Computed values

* hexagonal Y3InO (P6_3/mmc): r2SCAN E_f -1.56 eV atom⁻¹
* tetragonal V2Mn2Co2GeSi (P-4m2): r2SCAN E_f -0.28 eV atom⁻¹
* rhombohedral NaB6C6N12H30I (R-3): r2SCAN+rVV10 E_f -0.28 eV atom⁻¹
* tetragonal Hf2Ni2Pd2InAl (P-4m2): r2SCAN E_f -0.62 eV atom⁻¹
* orthorhombic Ra2USe4 (Pbam): r2SCAN+rVV10 E_f -1.97 eV atom⁻¹
* triclinic C12H30N4O4 (P-1): r2SCAN+rVV10 E_f -0.38 eV atom⁻¹
* tetragonal Ca2ZrPt3Ge4 (P-4m2): r2SCAN E_f -0.84 eV atom⁻¹
* orthorhombic La2Ni8Sb (Amm2): r2SCAN E_f -0.28 eV atom⁻¹
* cubic Os3Sn7 (Im-3m): r2SCAN E_f 0.05 eV atom⁻¹
* orthorhombic Zr2RhPd (Amm2): r2SCAN E_f -0.78 eV atom⁻¹
* C12H14B2F8N2 (P21/c): r2SCAN+rVV10 E_f -0.90 eV atom⁻¹
* monoclinic Ba3Pd4Ge2 (C2/m): r2SCAN E_f -0.67 eV atom⁻¹
* orthorhombic ScZrPt4Si2 (Amm2): r2SCAN E_f -1.18 eV atom⁻¹
* LaNi2SnSb (P4/nmm): r2SCAN E_f -0.71 eV atom⁻¹
* orthorhombic Ta6V5Ru (Immm): r2SCAN E_f -0.12 eV atom⁻¹
* tetragonal Zr2PdPtCu2In2 (P-4m2): r2SCAN E_f -0.60 eV atom⁻¹
* orthorhombic BaGaO(BO3) (Pccn): r2SCAN E_f -2.68 eV atom⁻¹
* tetragonal Ti2CoNi (P4/mmm): r2SCAN E_f -0.36 eV atom⁻¹
* orthorhombic Zr4ZnO2 (Cmcm): r2SCAN E_f -1.70 eV atom⁻¹
* Mg3Ir2CuIn3 (P-62m): r2SCAN E_f -0.25 eV atom⁻¹
* monoclinic Ca3Zn2Si2 (C2/m): r2SCAN E_f -0.43 eV atom⁻¹
* monoclinic NaZn2GaBr6 (C2/c): r2SCAN+rVV10 E_f -1.03 eV atom⁻¹
* MgPd3Au4 (C222): r2SCAN E_f -0.31 eV atom⁻¹
* trigonal ThCuSnH (P-3m1): r2SCAN E_f -0.55 eV atom⁻¹
* rhombohedral Rb3CeNp3S8 (R-3m): r2SCAN+rVV10 E_f -1.96 eV atom⁻¹
* monoclinic Ca2PtAg (P2_1/m): r2SCAN E_f -0.68 eV atom⁻¹
* LiMnPO4 (Pnma): r2SCAN+U E_f -2.53 eV atom⁻¹
* hexagonal CaYPd4Ga2 (P-6m2): r2SCAN E_f -0.83 eV atom⁻¹
* orthorhombic Ga3PSe3 (Pmn2_1): r2SCAN E_f -0.65 eV atom⁻¹
* monoclinic BaMnCl6 (C2/c): r2SCAN+U+rVV10 E_f -1.74 eV atom⁻¹
* tetragonal Sr6As3O2 (I4/mmm): r2SCAN+rVV10 E_f -1.91 eV atom⁻¹
* monoclinic Cs3KAu2As2 (Pm): r2SCAN+rVV10 E_f -0.60 eV atom⁻¹